Within AMSET without the carriers' screening of phonons (r²SCAN's bands fitted to HSE06's, with spin-orbit coupling), MgTe (magnesium telluride) (space group R-3m, no. 166) (temperature: 900, bands: hse06, carriers: electrons, doping: 19) is found to have a Seebeck coefficient with 10¹⁹ electrons per cm³ at 900 K by AMSET of -401 μV/K, a peak power factor with electrons at 900 K by AMSET of 9.9 μW/(cm K²), a peak power factor with electrons at 900 K by AMSET along the best axis of 14.6 μW/(cm K²), a ratio of the best axis's peak power factor with electrons at 900 K by AMSET to the worst axis's at that doping of 21.1 and a peak figure of merit with electrons at 900 K for an assumed lattice of 0.59. SrSnSe2 (space group R-3m) was studied in DFT (r2SCAN), where its static dielectric constant equals 68.6. Ra6BaPt2Te2 (space group P-3m1, no. 164) (no spin) was studied in r²SCAN+rVV10, where its density equals 6.52 g/cm³, its cohesive energy equals 3.70 eV/atom and its states at Fermi level equals 0.368 per eV per atom. β-iron monoboride was studied in DFT (r2SCAN), where its formation energy equals -0.25 eV per atom. Experimentally, it has a formation enthalpy of -72.8 kJ/mol (orthorhombic, 298 K).